Calculated properties

Sr2SnPbBr8 in C2/m by hybrid DFT (HSE06) (remark: doubtful: it includes the strain energy of another functional's geometry) -> enthalpy of mixing ΔH_mix from the P2/m end members SrSnBr4 and SrPbBr4 0.076 meV atom⁻¹